When C4H9Sb7 (P21/m, no. 11) is calculated with r²SCAN+D4, the ΔH_f is 0.27 eV per atom.
We ran RPA@r²SCAN on CClN (Imm2, no. 44) and found that its ΔH_f is 0.38 eV per atom.
When MnGa2BiO8 (Cmmm, no. 65) is calculated with HSE06 (remark: doubtful: it includes the strain energy of another functional's geometry), the ΔH_f is -1.26 eV per atom.
When Y3PtAg2 (P4/mmm) is calculated with r²SCAN, the ΔH_f is -0.68 eV per atom.
We ran SevenNet-l3i5 (machine-learned potential) on Ba4Zr3Se10 (I4/mmm, no. 139) and found that its ΔH_f is -1.66 eV per atom.
When NaVO2 (P2/c, no. 13) is calculated with GAM (remark: doubtful: it includes the strain energy of another functional's geometry), the ΔH_f is -1.60 eV per atom.
When Sr2ZrNbO6 (I4/m, no. 87) is calculated with SevenNet-0 (machine-learned potential), the ΔH_f is -3.00 eV per atom.
We ran SevenNet-0 (machine-learned potential) on Ru7Pt (P4/mmm, no. 123) and found that its ΔH_f is 0.04 eV per atom.
When Cd3HgS3Se (P4/mmm, no. 123) is calculated with LDA, the ΔH_f is -0.54 eV per atom.
When GaAlSb2 (Pmm2, no. 25) is calculated with r²SCAN, the ΔH_f is -0.24 eV per atom.
When TaSn2S4Se2 (P3m1) is calculated with HSE06+D3(BJ) (remark: doubtful: it includes the strain energy of another functional's geometry), the ΔH_f is -0.45 eV per atom.
We ran HSE06 on BaCa2Sn4 (Immm, no. 71) and found that its ΔH_f is -0.62 eV per atom.
When C20H10I8O4 (P-1, no. 2) is calculated with HSE06+D3(BJ) (remark: doubtful: it includes the strain energy of another functional's geometry), the ΔH_f is -0.09 eV per atom.
When Y5Sc3As2P6 (R-3m, no. 166) is calculated with PET-OMAD-S+D3(BJ) (machine-learned potential), the ΔH_f is -1.63 eV per atom.
We ran MACE-MPA-0 (machine-learned potential) on Cu4SnO5 (I4/m, no. 87) and found that its ΔH_f is -0.80 eV per atom.
When Nb2Pd3Pt3 (Pmmm) is calculated with GGA-PBEsol, the ΔH_f is -0.59 eV per atom.
When W2TiTe6 (P-6m2) is calculated with LDA (remark: doubtful: it includes the strain energy of another functional's geometry), the ΔH_f is -0.23 eV per atom.
We ran HSE06 on SrCuSF (P4/nmm) (remark: doubtful: it includes the strain energy of another functional's geometry) and found that its ΔH_f is -2.24 eV per atom.
We ran r²SCAN on W3Co4Ag (P3m1, no. 156) (remark: doubtful: it includes the strain energy of another functional's geometry) and found that its ΔH_f is 0.43 eV per atom.
When SrLa2TiO6 (R-3, no. 148) is calculated with SevenNet-l3i5 (machine-learned potential), the ΔH_f is -3.20 eV per atom.
When Sr4Al6O12S (I-43m, no. 217) is calculated with LDA (remark: doubtful: it includes the strain energy of another functional's geometry), the ΔH_f is -3.22 eV per atom.
We ran GGA-PBEsol on HgBe2Zn2STe4 (P1, no. 1) and found that its ΔH_f is -0.37 eV per atom.
When C18H12N2O2 (P-1) is calculated with LDA (remark: doubtful: it includes the strain energy of another functional's geometry), the ΔH_f is -0.19 eV per atom.
We ran r²SCAN on BaMoCl6 (R-3, no. 148) and found that its ΔH_f is -1.76 eV per atom.
We ran rev-vdW-DF2 on AgI4 (C2/m, no. 12) and found that its ΔH_f is -0.35 eV per atom.
When Sc4IrCu2Zn (R-3m) is calculated with r²SCAN, the ΔH_f is -0.56 eV per atom.
We ran LAK on BeZn5Te6 (P3m1, no. 156) (remark: doubtful: it includes the strain energy of another functional's geometry) and found that its ΔH_f is -0.53 eV per atom.
We ran rev-vdW-DF2 on NiGeTe2 (P4/nmm, no. 129) and found that its ΔH_f is 0.06 eV per atom.
We ran r²SCAN on MnAu4Zn3 (I4/mmm, no. 139) (remark: doubtful: it includes the strain energy of another functional's geometry) and found that its ΔH_f is -0.25 eV per atom.
When NbTi2SiC4 (P3m1, no. 156) is calculated with r²SCAN, the ΔH_f is -0.23 eV per atom.
We ran vdW-DF2 on Nb4Pt2In5 (P2/m, no. 10) (remark: doubtful: it includes the strain energy of another functional's geometry) and found that its ΔH_f is 0.11 eV per atom.
We ran PET-OMat-S (machine-learned potential) on Rh2CoRuAl4 (R-3m, no. 166) and found that its ΔH_f is -0.87 eV per atom.